{"compound": "adsorbed SiN(CH3)2 on Mo(321)", "method": "rev-vdW-DF2", "net Bader charge of the adsorbate [e]": -0.44, "ΔΦ (after minus before adsorption) at one adsorbate per 1.11 nm² [eV]": -0.62, "wavenumber of the stiffest harmonic adsorbate mode [cm^-1]": 2999}
{"compound": "SiH3(NMe2) adsorbed on Si(111), with one Cl on each top Si atom", "system": "coverage 0.87 per nm², intact", "method": "r2SCAN+rVV10", "net Bader charge of the adsorbate [e]": 0.03, "vacuum energy level shift on adsorption [eV]": -0.10}